{"formula": "perovskite polymorph of KTaO3", "case": "(110) film at -2% biaxial strain, space group Cmmm", "xc": "LDA", "remark": "not checked against measurements", "computed band gap [eV]": 2.08}
{"formula": "antipolar orthorhombic (Pbca) Hf0.5Zr0.5O2 with Sr on 3.12% of the cation sites and W on 3.12% of the cation sites", "case": "stress-free, one quasi-random Hf15Zr15SrWO64 cell", "xc": "HSE06 on r2SCAN+rVV10 geometries", "remark": "not checked against measurements", "computed band gap (counting any defect levels) [eV]": 3.83}
{"formula": "GaSe-type Ga2SSe homobilayer with Se-terminated inner faces and S-terminated outer faces in AbbA BccB stacking, Ga pairs in the middle of each layer", "case": "sites lettered from the bottom, anions in capitals", "xc": "rev-vdW-DF2", "remark": "not checked against measurements", "computed band gap [eV]": 1.62}
{"formula": "Na-Al co-doped wurtzite ZnO with 4.17% Na and 4.17% Al on the cation sites", "case": "stress-free, one quasi-random Zn44Na2Al2O48 cell", "xc": "HSE06 on r2SCAN+rVV10 geometries", "remark": "this method missed its lab check", "computed band gap (counting any defect levels) [eV]": 2.59}